Compound	Space group	Case	Method	Deformation potential E_def of the valence band [eV]
MoSeS	#164	temperature: 300, bands: hse06, carriers: holes, doping: 19	strained cells' levels (r2SCAN, without spin-orbit coupling)	4.1